Calculated properties

1. monoclinic MgIn2SiO4 (Cm): r2SCAN volume 14.6 Å³ per atom
2. monoclinic Fe2Cr3O12 (P2_1/c): r²SCAN+U+rVV10 largest atomic moment 3.96 μB, magnetisation 0.00 T, lead of parallel spins over the best other order -11 meV per magnetic atom
3. (10-14)-oriented rhombohedral Ni15OsIr2Zn2 surface (R-3m): r2SCAN surface energy 2.21 J/m²
4. tetragonal Sr2FeTiO6 (P4/mmm): r²SCAN+U volume 11.7 Å³ per atom
5. monoclinic CaSn3F12 (P2_1): r2SCAN bulk modulus 11 GPa
6. LiTaO2 (R-3m): r2SCAN magnetic moment 0.00 μB per atom
7. (01-12)-oriented trigonal Hf2AsN2 surface (P-3m1): r2SCAN work function 3.94 eV
8. CuHgAlSe3 (C2221): HSE06 with spin-orbit coupling computed band gap 1.17 eV
9. rock-salt molybdenum monocarbide: r2SCAN formation energy 0.16 eV per atom; vs measured: MoC (phase not stated): formation enthalpy -28.5 kJ/mol (298.15 K)
10. (110)-oriented tetragonal NbPd2 surface (I4/mmm): r2SCAN work function 4.66 eV
11. hexagonal MgHfSe3 (P6_322): r2SCAN formation energy -1.38 eV per atom
12. SrMgGe (P4/nmm): r2SCAN volume 26.1 Å³ per atom
13. monoclinic Hf19C12Te5 (P2/m): r2SCAN shear modulus 114 GPa, Young's modulus 280 GPa
14. triclinic CuAl3O6 (P-1): r2SCAN formation energy -2.60 eV per atom
15. monoclinic AgVF6 (C2/m): DD-r²SCANH with spin-orbit coupling computed band gap 2.81 eV
16. (110)-oriented La3Al5O12 garnet surface: r2SCAN surface energy 1.20 J/m²
17. (100)-oriented orthorhombic SrLaMg2O3F3 surface (Pmc2_1): r2SCAN surface energy 0.90 J/m²
18. triclinic PbP2O7 (P-1): r²SCAN+rVV10 formation energy -1.97 eV per atom
19. orthorhombic HfTa2C2 (Fddd): r2SCAN magnetic moment 0.00 μB per atom
20. GeAs (P63/m): r2SCAN bulk modulus 12 GPa
21. cubic ordered W0.5Mo0.5Re (Fm-3m): LDA shear modulus 139 GPa, Young's modulus 368 GPa
22. NiTi(PO4)2 (C2/m), element: Li: the filling of voids (a learned potential's choice of filling) Li atoms taken up per formula unit 1
23. orthorhombic PbGe24Si11O72 (P222): r2SCAN computed band gap 3.18 eV
24. monoclinic AgAu2Sc2InO6 (C2/m), silver vacancy: the study of a defect (r²SCAN, against HSE06's band edges) defect's formation energy in mid-gap, under the growth that favours it 0.43 eV
25. Cs2CuAsSe4 (I-4), (100) surface: r2SCAN ionization energy 4.85 eV
26. (114)-oriented tetragonal Cu2ZrO4 surface (I4_1/a): r²SCAN+U surface energy 1.74 J/m²
27. (10-13)-oriented hexagonal LiNbSeS surface (P6_3mc): r²SCAN+rVV10 (remark: may be polar) surface energy 1.37 J/m²
28. orthorhombic Zn(OH)Cl (Pbca): r2SCAN shear modulus 15 GPa, Young's modulus 39 GPa
29. tetragonal Ag2MgSnSe4 (I-42m): HSE06 with spin-orbit coupling excess of the least direct gap over the band gap by HSE06 with spin-orbit coupling 0.00 eV, narrowing of HSE06's band gap by spin-orbit coupling 0.08 eV
30. GaAl2Sb3 (Pmn21): DD-r²SCANH with spin-orbit coupling excess of the least direct gap over the band gap by DD-r2SCANH 0.14 eV
31. cubic BiAuTe (P2_13): r2SCAN magnetic moment 0.00 μB per atom
32. CoPd2 (P63/mmc): r2SCAN formation energy 0.02 eV per atom